Calculated properties

| Formula | Space group | Case | Method | Remark | Result |
|---|---|---|---|---|---|
| oxidation by H<sub>2</sub>O<sub>2</sub>(aq) combined with F⁻ of the germanium-silicon bond in the Ge(SiH<sub>3</sub>)(OH)<sub>2</sub>-SiH<sub>3</sub> cluster used to model SiGe | - | 3 additional explicit water molecules, 1 M preassociated etchant, stepwise oxidation | ωB97M-V/C-PCM//B3LYP-D4 | this method missed its lab check; no saddle was found, so a constrained structure stands in for it | ΔG of TS1 for Si-F bond formation at 25 °C with respect to the separate reactants 39.4 kJ/mol |
| SiN:H (Si-rich, amorphous, H content 13 at.%, model Si<sub>52</sub>N<sub>56</sub>H<sub>16</sub>) | - | reaction Si-Si + H2O → Si-OH + H-Si of one molecule with one Si-Si bond, minimum encountered when sampling such bonds | r2SCAN+rVV10 | barely checked against measurements; the glass is a bond-switching model; probably about 0.2 eV too low, to judge by coupled cluster on molecules | E(TS) − E(free molecule) − E(empty glass) 0.13 eV |
| the Ru adatom on Al-terminated CsCl-type RuAl(111) | - | ideal cut, lowest-energy termination | PBEsol | the same calculation in r2SCAN missed its lab check on pure metals' adatoms; this ideal face wouldn't be stable in equilibrium; uses lower magnetic states in which it wasn't relaxed | migration energy barrier 1.28 eV; effective diffusion barrier, formation energy plus migration barrier, stoichiometric crystal at 300 °C 1.61 eV |
| AlN(10-10), with one NH2 on each top Al and one H on each top N | - | band of the antisymmetric Al-N stretch of NH bonded to three Al (mixed with the skeletal bend at NH bonded to three Al; one mode per cell) at the reacting site after the step N-H* + Hf(NEtMe)4 → N-Hf(NEtMe)3* + HNEtMe, 0.9 nm² cell | PBEsol | the product may have lower forms | band position (harmonic approximation) 662 cm^-1 |
| the gas-phase oxidative addition MoCp2 + SiH2Cl2 → MoH(SiHCl2)Cp2 | - | - | ωB97X-D3(BJ) | - | ΔS<sub>act</sub> at 298 K and 1 bar (triplet PES, separated reactants as reference) -187.0 J/(mol K); zero-point component of ΔH‡ for the S = 1 pathway vs. separated reactants 5.1 kJ/mol |
| H-terminated Si(100)-(2×1), one H per surface dimer atom | - | inhibitor layer of acetic acid (bound by AcOH + H* → C2H3O2* + H2), 1.18 nm² supercell | HSE06-D3(BJ)//r2SCAN+rVV10 | r2SCAN+rVV10 missed its lab check on layers' densities and losses; this layer may not form | reaction energy per newly adsorbed molecule as the surface density rises from 0 to 0.8 molecules/nm² -0.61 eV; reaction energy per newly adsorbed molecule as the surface density rises from 0.8 to 1.7 molecules/nm² -0.64 eV; reaction energy per newly adsorbed molecule as the surface density rises from 1.7 to 2.5 molecules/nm² -0.66 eV; reaction energy per newly adsorbed molecule as the surface density rises from 2.5 to 3.4 molecules/nm² -0.68 eV; reaction energy per newly adsorbed molecule as the surface density rises from 3.4 to 4.2 molecules/nm² -0.57 eV; reaction energy per newly adsorbed molecule as the surface density rises from 4.2 to 5.1 molecules/nm² -0.63 eV |
| cubic Y2O3 | Ia-3 | Cu on Y's site, in its lowest form at each charge | r²SCAN | the supercell may bias an open shell's anisotropy; not checked against measurements | lower bound over defect orientations of the formation energy change per unit tensile biaxial strain in the (001) plane, charge -1, Fermi level at VBM 23 meV/%; (dE_f/dε_∥)_max over orientations, (001) biaxial strain, tension positive, q = -1, E<sub>F</sub> = E<sub>VBM</sub> 34 meV/%; lowest slope of formation energy vs. tensile strain among defect orientations, uniaxial stress along [110], charge -1, Fermi level at the valence band maximum -27 meV/%; strain coefficient of the formation energy (tension positive) for uniaxial loading along [110] with free lateral relaxation, most positive over orientations, charge -1, Fermi level at E<sub>V</sub> 54 meV/% |
| formation of the [HfF(OH)<sub>4</sub>(H<sub>2</sub>O)]⁻ anion by H⁺ release from aqueous [HfF(OH)<sub>3</sub>(H<sub>2</sub>O)<sub>2</sub>] | - | - | ωB97M-V/C-PCM//B3LYP-D4 with no outer waters and a literature proton hydration energy | the same calculation in ωB97M-V/SMD missed its lab check | acidity constant pK_a at 25 °C 7.2 |
| zinc-blende-type AlN alloyed with Zn and Hf at cation fractions of 8.33% and 8.33%, respectively | - | relaxed lattice parameters and positions (zero stress), one Al<sub>40</sub>Zn<sub>4</sub>Hf<sub>4</sub>N<sub>48</sub> SQS, no configurational averaging | r²SCAN | not checked against measurements | ΔE relative to wurtzite 38.2 meV per formula unit |
| one excess Zn atom in hydrogenated a-SiCN at 21 at.% H | - | charge q = +1, E<sub>F</sub> − E<sub>VBM</sub> = E<sub>g</sub>/2, mean of the per-cell minimum-energy sites | r2SCAN+rVV10 on r2SCAN geometries | not checked against measurements; the glass is a bond-switching model; the guest binds to a flaw of the glass in some cells; charge or spin leaves the guest in some cells | solution energy relative to bulk Zn 0.83 eV; E<sub>sol</sub> (ref. free Zn atom) -0.86 eV |
| amorphous Ga2O3 | - | H atom (nearest O at 0.996 and 2.70 Å; its O has Ga at 1.91 Å (which has 5 O), Ga at 2.02 Å (6 O), Ga at 2.33 Å (5 O)) at interstitial H (charge 0; as a hydroxyl; nearest metals Ga at 2.1 Å, Ga at 2.5 Å, Ga at 2.6 Å, Ga at 3.0 Å and Ga at 3.0 Å) | LAK on r2SCAN geometries | a learned potential made the glass; it may ionize in a larger cell; this form is never the stable one in HSE06 | s-channel spin population in the atom's projector augmented-wave sphere -0.001 electrons |
| aluminum | Fm-3m | substitutional Cr solute on the Al site at a coherent (111) twin boundary | RPBE on r2SCAN geometries | not checked against measurements; the reference site may not be converged | E<sub>seg</sub> at the site nearest the fault plane, negative for binding 0.031 eV; minimum segregation energy among sites near the fault, negative if attractive 0.022 eV |
| CH3CH2CH adsorbed on Si-terminated tetragonal MoSi2(112) | - | - | rev-vdW-DF2 | - | shortest C–Si bond length between adsorbate and surface 1.92 Å; maximum C–H bond distance in the adsorbate 1.11 Å; longest C–C bond in the adsorbed species 1.53 Å |
| surface reaction Co(CH<sub>2</sub>CHCH<sub>2</sub>)(CO)<sub>2</sub>_ads → Co(CO)<sub>2</sub>_ads + CH<sub>2</sub>CHCH<sub>2</sub>_ads at the Co/Si-terminated (100) surface of CoSi | - | - | rev-vdW-DF2 | this method puts whole depositions too far uphill | ΔE of reaction with adsorbates at infinite separation -0.33 eV |
| a-SiO<sub>2</sub> functionalized with OH at 4.1 groups/nm² | - | C atom (bonded to H, O and 2 C) of intact adsorbed AlMe2(OiPr), surface coverage 0.69 nm⁻² | PBEsol ΔSCF on r2SCAN+rVV10 geometries | not checked against measurements; one small patch, and a learned potential made the glass; the surface is metastable, as it has a lower form; at best metastable, as a reacted form is lower | C 1s core-level shift (CLS) referenced to the C atom with H, O and 2 C neighbors in gas-phase Al(CH3)2(OiPr) 0.76 eV |
| gas-phase dissociative ionization e⁻ + Si(OMe)2(OEt) → Si(OMe)2⁺ + OEt + 2 e⁻ | - | - | B2GP-PLYP-D3(BJ)//ωB97X-D3(BJ) | not checked against measurements; a structure keeps a stray imaginary mode | thermodynamic threshold energy at 0 K 11.26 eV |
| sinoite (disilicon dinitride oxide) | - | N vacancy, charge +2, spin 1/2, about C1 symmetry, nucleus: O with 2 Si at 1.59 to 1.65 Å, 1.59 Å from the atom with the most spin | PBEsol on HSE06 geometries | this charge is never the stable one | ¹⁷O isotropic hyperfine coupling constant -25.2 MHz; ¹⁷O anisotropic hfi parameter (A∥ − a)/2 -7.33 MHz; ¹⁷O nuclear quadrupole coupling e²Qq/h -5.26 MHz; net unpaired spin inside the atomic Voronoi polyhedron 0.048 electrons |
| neutral V atom interacting with a neutral Hg atom in vacuum | - | lowest state found, E(AB) − E(A) − E(B) | scalar-relativistic Hartree-Fock | not checked against measurements | interatomic potential at 1.3 Å 53.34 eV; interatomic potential at 1.4 Å 37.34 eV; interatomic potential at 1.5 Å 26.23 eV; interatomic potential at 1.6 Å 18.62 eV; interatomic potential at 1.8 Å 9.495 eV; interatomic potential at 2 Å 4.949 eV |
| V_O + F near the interface of a-HfO<sub>2</sub> on a-In<sub>3</sub>GaZn<sub>2</sub>O<sub>8</sub> | - | 2.9 Å from interface 1 on the amorphous In<sub>3</sub>GaZn<sub>2</sub>O<sub>8</sub> side | r²SCAN | one site in one model; includes a wider rearrangement of the stack; a lower structure may be missing; not checked against measurements | E<sub>B</sub>, positive when bound, relative to interstitial F 5.4 Å deep in amorphous In<sub>3</sub>GaZn<sub>2</sub>O<sub>8</sub>, E<sub>F</sub> = E<sub>VBM</sub> of amorphous In<sub>3</sub>GaZn<sub>2</sub>O<sub>8</sub> 1.02 eV; binding energy (positive if bound) relative to interstitial F 5.4 Å into the amorphous In<sub>3</sub>GaZn<sub>2</sub>O<sub>8</sub>, Fermi level at mid-gap of amorphous In<sub>3</sub>GaZn<sub>2</sub>O<sub>8</sub> 1.83 eV; binding energy (positive if bound) relative to interstitial F 5.4 Å into the amorphous In<sub>3</sub>GaZn<sub>2</sub>O<sub>8</sub>, Fermi level at the CBM of amorphous In<sub>3</sub>GaZn<sub>2</sub>O<sub>8</sub> 1.83 eV |
| fluorinated monoclinic HfO<sub>2</sub>(-111) surface (18.3 F/nm²) | - | Hf atom (bonded to 4 Cl, and to 2 F of the surface) of intact adsorbed HfCl4, surface coverage 0.76 nm⁻² | r2SCAN ΔSCF on r2SCAN+rVV10 geometries | its lab check passed, but had no case like this; the surface is metastable, as it has a lower form; partly dissociated, with a bond stretched by over 18%; its calibration, in a metal, may not carry over; a bond of the surface opens; less sure for a transition metal in a compound | Hf 4f7/2 binding energy (referenced to the vacuum level of the adsorbate-free surface, calibrated to one measured line) 23.66 eV |
| rhombohedral silver antimony telluride | - | - | r²SCAN | without dispersion, so weakly bound layers or chains may lie too far apart; the lattice has imaginary phonons at 295 K in one or more functionals | hexagonal lattice constant a 4.337 Å; hexagonal lattice constant c 20.898 Å |
| clean Pd(111) surface | - | etch step XeF2(g) → F (on 3 Pd) + XeF (on 1 Pd) (XeF2 breaking its Xe-F bond), 1.05 nm² surface cell | r2SCAN+rVV10 | r2SCAN+rVV10's magnetism here may be an artefact | zero-point contribution to the reaction energy, referenced to the separated reactants and taken to the product -0.01 eV |
| gas-phase reaction SnCl2(AsH3) → SnCl2 + AsH3 | - | - | r2SCAN-D4//PBE0-D3(BJ) | not checked against measurements | BDE_298 35.8 kJ/mol |
| otherwise H-covered GaN(0001), strained by +1.5% in its plane | - | reaction NH3(g) + CH3* → NH2* + CH4(g) (exchange with a surface group; the molecule's H atom bonds to the surface group's C atom, and the rest of the molecule stays on the surface) at a surface Ga atom, H on three top atoms in four, a neighbouring Ga bears H, 1.08 nm² cell | transition-state theory on rev-vdW-DF2//r2SCAN+rVV10 | not checked against measurements | log10 of the number of barrier crossings per second per free site from the gas at 1 Torr, 700 °C 3.3; log10 of the number of barrier crossings per second per free site from the gas at 1 Torr, 900 °C 3.1; log10 of the number of barrier crossings per second per free site from the gas at 1 Torr, 1100 °C 3.0; log10(k/s⁻¹) from the adsorbed state at 700 °C 6.2; log10(k/s⁻¹) from the adsorbed state at 900 °C 7.4; log10(k/s⁻¹) from the adsorbed state at 1100 °C 8.2 |